DFT results

Formula & Symmetry & Case & Method & Density of states within about 0.4 eV of the Fermi energy [states/eV per atom] \\
\hline
PtTiZr$_2$Se$_8$ & P2/m & P = 4 GPa & DFT-LDA & 0.277 \\